DFT results

glassy Ga2O3, reaction Ga-O + H2O → Ga-OH + H-O of one molecule with one Ga-O bond, at one 1.89 Å bond picked for a low transition state, with the attacked Ga bonded to 5 O, and the leaving O to 3 Ga at angles of 103° and 118° to the bond, before the molecule comes
functional: r²SCAN+rVV10
remark: a learned potential made the glass
Bader charge on the attacked Ga atom: 1.95 e
Bader charge of the leaving oxygen: -1.25 e